Computed values

Ta3FeS6 (space group P6_322, No. 182) by DFT (PBEsol) => electronic density of states near the Fermi level (within about 0.4 eV) 0.370 states/eV per atom, spin polarization near the Fermi level 1.97 %, largest atomic spin magnetic moment 0.436 Bohr magnetons
Y4RuIr2 (space group R-3m, No. 166), neutral hydrogen interstitial, 28-atom host supercell by DFT (PBEsol) => electronic density of states near the Fermi level (within about 0.4 eV) 0.479 states/eV per atom
molybdenum phosphide (space group P3m1, No. 156), arsenic-on-molybdenum substitution, substituted fraction x = 1/18 by hybrid DFT (HSE06) => electronic density of states near the Fermi level (within about 0.4 eV) 0.308 states/eV per atom
BaYMn4P4 (space group P4/mmm) by DFT (r2SCAN) => electronic density of states near the Fermi level (within about 0.4 eV) 0.441 states/eV per atom, spin polarization near the Fermi level 5.35 %, largest atomic spin magnetic moment 2.171 Bohr magnetons
Zr4PtAg (space group P4/mmm, No. 123), neutral antisite platinum on the silver sublattice, 24-atom host supercell by DFT (r2SCAN) => electronic density of states near the Fermi level (within about 0.4 eV) 0.616 states/eV per atom
Hf2V3Fe (space group R-3m), Ta substituting for Hf, 1 in 8 by hybrid DFT (HSE06) => electronic density of states near the Fermi level (within about 0.4 eV) 0.604 states/eV per atom
ordered Mg0.5Zn0.5La2 (space group P4/mmm, No. 123), neutral antisite magnesium on the zinc sublattice, 24-atom host supercell by DFT (LDA) => electronic density of states near the Fermi level (within about 0.4 eV) 1.153 states/eV per atom
MgYAlGe2 (space group P3m1, No. 156), lithium-on-magnesium substitution, 25% Li doping by optB88-vdW => electronic density of states near the Fermi level (within about 0.4 eV) 0.214 states/eV per atom
TiRu4NiAl2 (space group R-3m) by MS1 => electronic density of states near the Fermi level (within about 0.4 eV) 0.598 states/eV per atom
Ti4RuAlN2 (space group P-6m2, No. 187), antimony-on-ruthenium substitution, substituted fraction x = 1/4 by HSE03 => electronic density of states near the Fermi level (within about 0.4 eV) 0.400 states/eV per atom
Ru5Rh3Co4 (space group P3m1, No. 156), copper-on-cobalt substitution (next to 6 Co, 3 Rh and 3 Ru), 25% Cu doping by DFT (PBEsol) => electronic density of states near the Fermi level (within about 0.4 eV) 1.035 states/eV per atom, spin polarization near the Fermi level -8.56 %, net μ_spin per cell 4.471 Bohr magnetons, largest atomic spin magnetic moment 1.710 Bohr magnetons
Rh3PtAl4 (space group P4/mmm, No. 123), neutral antisite platinum on the aluminum sublattice (next to 8 Rh), 32-atom host supercell by MGGAC => electronic density of states near the Fermi level (within about 0.4 eV) 0.371 states/eV per atom